First-principles data

1. FeAsO2Cl in P21/m: r2SCAN+U nearest-neighbour bond length d(As–O) 1.83 Å, nearest-neighbour bond length d(Fe–O) 2.14 Å, nearest-neighbour bond length d(Fe–Cl) 2.47 Å
2. RbCuCl2F in I4/mcm: HSE06 calculated Eg (direct) 3.42 eV
3. orthorhombic barium yttrium selenide BaY2Se4 in No. 63: r2SCAN+rVV10 shifted to the HSE06 gap refractive index na at 589 nm 2.71, refractive index nb at 589 nm 2.68, refractive index at 589 nm for light polarized along c 2.66
4. Ir2CrGa in P4/mmm: r²SCAN N(EF) 0.32 per eV per atom